Calculated properties

BiInS₃ in R3m
functional: rVV10
bulk modulus B: 39 GPa

Ba₂NiAg₃Si₂ in P3m1
functional: HSE06 hybrid DFT
bulk modulus B: 53 GPa